ZrSe [P4/nmm] by rVV10 → N(E) within ~0.4 eV of E_F 0.608 states/eV per atom, highest Gamma-point phonon wavenumber of the calculated cell 224.2 1/cm
Au9Ti2Hf [P-3m1] by GGA-PBEsol → N(E) within ~0.4 eV of E_F 1.145 states/eV per atom, spin polarization around the Fermi energy 29.39 %, maximum local spin moment 1.183 Bohr magnetons, enthalpy of mixing ΔH_mix from the Pm-3m end members TiAu3 and HfAu3 -2.608 meV atom⁻¹
Al2Ga4N4SbP [Cm] by r2SCAN+SOC → N(E) within ~0.4 eV of E_F 0.072 states/eV per atom
Fe3PdB2 [Fmm2] by GGA-PBEsol → N(E) within ~0.4 eV of E_F 0.674 states/eV per atom, spin polarization around the Fermi energy -28.68 %, highest Gamma-point phonon wavenumber of the calculated cell 552.7 1/cm, maximum local spin moment 2.182 Bohr magnetons
TiZrGeSi3 [C2] by r²SCAN → N(E) within ~0.4 eV of E_F 0.336 states/eV per atom, highest Gamma-point phonon wavenumber of the calculated cell 390.3 1/cm
Pd2Ba2SiGe5 [Amm2] by r²SCAN → N(E) within ~0.4 eV of E_F 0.342 states/eV per atom, arithmetic mean of the Voigt and Reuss shear moduli 41.15 GPa, E_Hill 104.8 GPa, highest Gamma-point phonon wavenumber of the calculated cell 269.0 1/cm, enthalpy of mixing ΔH_mix from the I4mm end members BaPdSi3 and BaPdGe3 2.988 meV atom⁻¹, Poisson's ratio (Voigt–Reuss–Hill average) 0.273
Al2AgAu2Sr [C2/m] by GGA-PBEsol → N(E) within ~0.4 eV of E_F 0.356 states/eV per atom
Pt5S3Se5Te2 [P3m1], -3% biaxial strain in the (0001) plane, other dimensions held by r2SCAN-L → N(E) within ~0.4 eV of E_F 0.255 states/eV per atom
IrSiGe [Pmn21] by GGA-PBEsol → N(E) within ~0.4 eV of E_F 0.375 states/eV per atom, arithmetic mean of the Voigt and Reuss shear moduli 76.66 GPa, E_Hill 199.3 GPa, highest Gamma-point phonon wavenumber of the calculated cell 439.1 1/cm, enthalpy of mixing ΔH_mix from the Pnnm end members IrGe2 and IrSi2 -10.51 meV atom⁻¹, Poisson's ratio (Voigt–Reuss–Hill average) 0.300
Ga5Sc4Si3 [Cm] by MS-PBEl → N(E) within ~0.4 eV of E_F 0.533 states/eV per atom
Zr2CN [P4mm] by GGA-PBEsol → N(E) within ~0.4 eV of E_F 0.256 states/eV per atom
Al2ZnLaSi [Fmm2] by r²SCAN → N(E) within ~0.4 eV of E_F 0.431 states/eV per atom
AuAgLa4Mg6 [Fmm2] by r2SCAN+SOC → N(E) within ~0.4 eV of E_F 0.795 states/eV per atom
In3Hg6Nb2Ta [Cmmm], on the lattice of TaNb2Au6In3 by r2SCAN+D3(BJ)+SOC → N(E) within ~0.4 eV of E_F 0.588 states/eV per atom
SnPtLa [P-6m2] by r²SCAN → N(E) within ~0.4 eV of E_F 0.510 states/eV per atom, highest Gamma-point phonon wavenumber of the calculated cell 184.4 1/cm
Ag2Ca [C2/m] by r²SCAN → N(E) within ~0.4 eV of E_F 0.369 states/eV per atom
TaNbPd [P4/nmm] by DFT-LDA → N(E) within ~0.4 eV of E_F 0.740 states/eV per atom
In2GaLa3 [P4/mmm] by GGA-PBEsol → N(E) within ~0.4 eV of E_F 0.741 states/eV per atom, highest Gamma-point phonon wavenumber of the calculated cell 160.6 1/cm
Al3FeZr2 [R-3m] by GGA-PBEsol → N(E) within ~0.4 eV of E_F 0.951 states/eV per atom, spin polarization around the Fermi energy -8.64 %, maximum local spin moment 1.750 Bohr magnetons
In6Al2N5As3 [Cm] by r²SCAN → N(E) within ~0.4 eV of E_F 0.081 states/eV per atom
Zr8Co2NiPd [P422] by DFT-LDA → N(E) within ~0.4 eV of E_F 1.139 states/eV per atom, enthalpy of mixing ΔH_mix from the I422 end members Zr4CoNi and Zr4CoPd -3.491 meV atom⁻¹
Au9VNb2 [P-3m1] by GGA-PBEsol (remark: doubtful: two programs disagree under PBEsol) → N(E) within ~0.4 eV of E_F 1.193 states/eV per atom
Ni5AuSn6 [R-3], at 12 GPa by rev-vdW-DF2 → N(E) within ~0.4 eV of E_F 0.443 states/eV per atom
Ti5MoAl2C4 [P-3m1] by r2SCAN+rVV10 → N(E) within ~0.4 eV of E_F 0.329 states/eV per atom